| crystal | symmetry | case | method | remark | result |
|---|---|---|---|---|---|
| Pt3Sn2Sb4 | No. 6 | phosphorus interstitial (P_{i}) | r²SCAN | - | P–host binding energy for a single guest atom -1.40 eV; relaxation volume of one P interstitial 14.2 Å^3; change in total magnetization of the cell upon insertion of one P atom 0.00 Bohr magnetons |
| Zn3N2 | Ia-3 | interstitial P | r²SCAN | with one N atom pushed out of its site, may include the filling of a band | P–host binding energy for a single guest atom -2.54 eV |